Computed values

Crystal & Space group & System & Theory & Lattice thermal conductivity [W/(m K)] & Isotopically pure lattice thermal conductivity [W/(m K)] & Lattice thermal conductivity in 100 nm grains [W/(m K)] & Lattice thermal diffusivity [mm²/s] & Isochoric heat capacity [MJ/(m³ K)] & Heat capacity weighted anharmonic linewidth percent of frequency \\
\hline
ordered Mg$_{0.75}$Hg$_{0.25}$Se & Pmn2$_{1}$, #31 & 300 K & r2SCAN+rVV10 & 2.2 & 2.2 & 1.3 & 1.5 & 1.44 & 1.9 \\